Formula	Space group	Case	Method	Result
BaMgBi₂	I4/mmm	wavelength: 633, thickness: 10	r2SCAN meta-GGA	lowest of the three principal plasma energies 0.20 eV; spectral width of the transparent region above the lowest plasmon frequency 0.00 eV; optical reflectance for 633 nm light 23 %; localised surface plasmon Q factor (−ε1/ε2) for 633 nm light 0.00; CIELAB lightness 61; a* value -2
Li₂Pt₃Al₆	P-3m1	-	r2SCAN meta-GGA	lowest of the three principal plasma energies 5.72 eV; α_sol (flat surface) 24 %; localised surface plasmon Q factor (−ε1/ε2) for 633 nm light 4.09; optical reflectance for 633 nm light 87 %; visible light transmittance of a film 10 nm thick 74 %
ScCuAs₂	P4/nmm	wavelength: 1550, thickness: 10	DFT (PBEsol)	lowest of the three principal plasma energies 2.41 eV; ωp,mid/ωp,max (principal values) 1; optical reflectance for 1550 nm light 72 %; localised surface plasmon Q factor (−ε1/ε2) for 1550 nm light 0.81; CIELAB lightness 77; a* value 2
Y₃C₃SCl	C2/m	wavelength: 633, thickness: 10	r²SCAN+rVV10	lowest of the three principal plasma energies 0.18 eV; spectral width of the transparent region above the lowest plasmon frequency 0.00 eV; optical reflectance for 633 nm light 41 %; localised surface plasmon Q factor (−ε1/ε2) for 633 nm light 0.00; CIELAB lightness 69; a* value 1
Sr₂Bi₂IBr	P4mm	-	r2SCAN meta-GGA	lowest of the three principal plasma energies 0.37 eV; α_sol (flat surface) 40 %; localised surface plasmon Q factor (−ε1/ε2) for 633 nm light 0.87; optical reflectance for 633 nm light 68 %; visible light transmittance of a film 10 nm thick 84 %
Cs₆CdC₄₈	P2/m	wavelength: 633, thickness: 10	DFT (PBEsol)	lowest of the three principal plasma energies 0.75 eV; ωp,mid/ωp,max (principal values) 0.94; spectral width of the transparent region above the lowest plasmon frequency 0.56 eV; optical reflectance for 633 nm light 37 %; localised surface plasmon Q factor (−ε1/ε2) for 633 nm light 0.00; CIELAB lightness 42
ScZnGe	Pnma	wavelength: 633, thickness: 10	DFT (PBE)	lowest of the three principal plasma energies 2.92 eV; optical reflectance for 633 nm light 52 %; localised surface plasmon Q factor (−ε1/ε2) for 633 nm light 0.00; CIELAB lightness 77; a* value 1; b* color value (+ yellow, − blue) 0.00
BiTh2SbN2	Pccm	wavelength: 1064, thickness: 10	r2SCAN meta-GGA	lowest of the three principal plasma energies 1.14 eV; optical reflectance for 1064 nm light 70 %; localised surface plasmon Q factor (−ε1/ε2) for 1064 nm light 3.55; CIELAB lightness 73; a* value 7; b* color value (+ yellow, − blue) 11
SrAu2Zn3	P6/mmm	wavelength: 633, thickness: 10	DFT (PBEsol)	lowest of the three principal plasma energies 5.60 eV; optical reflectance for 633 nm light 70 %; localised surface plasmon Q factor (−ε1/ε2) for 633 nm light 1.01; CIELAB lightness 87; a* value -1; b* color value (+ yellow, − blue) 8
V2IrB2	P4/mbm	wavelength: 633, thickness: 10	DFT (PBEsol)	lowest of the three principal plasma energies 3.49 eV; optical reflectance for 633 nm light 54 %; localised surface plasmon Q factor (−ε1/ε2) for 633 nm light 0.00; CIELAB lightness 77; a* value 2; b* color value (+ yellow, − blue) -2
CaSiB₅	P4mm	-	r2SCAN meta-GGA	lowest of the three principal plasma energies 3.53 eV; α_sol (flat surface) 55 %; localised surface plasmon Q factor (−ε1/ε2) for 800 nm light 1.53; optical reflectance for 800 nm light 34 %; visible light transmittance of a film 10 nm thick 73 %; reflectance difference between polarizations at 800 nm 85 points
TaNbN₂Cl₂	Pmmn	-	r²SCAN+rVV10	lowest of the three principal plasma energies 0.07 eV; α_sol (flat surface) 58 %; localised surface plasmon Q factor (−ε1/ε2) for 633 nm light 0.00; optical reflectance for 633 nm light 45 %
Mg3Hg2In	Pmma	wavelength: 250, thickness: 10	DFT (PBEsol)	lowest of the three principal plasma energies 7.00 eV
ScIr2Al	Fm-3m	wavelength: 633, thickness: 10	DFT (PBEsol)	lowest of the three principal plasma energies 1.81 eV; ωp,mid/ωp,max (principal values) 1; optical reflectance for 633 nm light 65 %; localised surface plasmon Q factor (−ε1/ε2) for 633 nm light 0.34; CIELAB lightness 80; a* value 0.00
KNbO₂F	P4/mmm	-	r²SCAN+rVV10	lowest of the three principal plasma energies 0.15 eV; α_sol (flat surface) 47 %; localised surface plasmon Q factor (−ε1/ε2) for 633 nm light 3.26; optical reflectance for 633 nm light 56 %; visible light transmittance of a film 10 nm thick 98 %; reflectance difference between polarizations at 633 nm 81 points
CaTeBrF	P4/nmm	-	r²SCAN+rVV10	lowest of the three principal plasma energies 0.00 eV; α_sol (flat surface) 65 %; localised surface plasmon Q factor (−ε1/ε2) for 1550 nm light 4.58; optical reflectance for 1550 nm light 65 %; reflectance difference between polarizations at 1550 nm 83 points